First-principles data

r²SCAN gives a neutral O vacancy (site 1 of 2) in SrHfO3 (Pnma) (40-atom cell) an average outward relaxation of the first-neighbor shell around the defect of -0.013 Å and a maximum host-atom displacement of 0.060 Å.
PBEsol gives a neutral O vacancy in TiAlO3 (R3c) (40-atom cell) an average outward relaxation of the first-neighbor shell around the defect of -0.129 Å and a maximum host-atom displacement of 0.317 Å.
r²SCAN predicts that a neutral Ca-on-Li antisite in LiCaN (Pnma) (cell size N_atoms = 24) has an average outward relaxation of the first-neighbor shell around the defect of 0.104 Å and a maximum host-atom displacement of 0.191 Å.
PBEsol predicts that a neutral Si vacancy in BaSi2 (P6/mmm) (36-atom cell) has an average outward relaxation of the first-neighbor shell around the defect of -0.090 Å and a maximum host-atom displacement of 0.090 Å.